Computed values

Crystal & System & Theory & Remark & Electronic density of states at the Fermi energy [states/(eV atom)] & Energy above the I4/mmm crystal [eV/atom] \\
\hline
structurally amorphous Al₃Hf & generated by melt quenching & PBEsol & a learned potential made the glass & 0.47 & 0.229 \\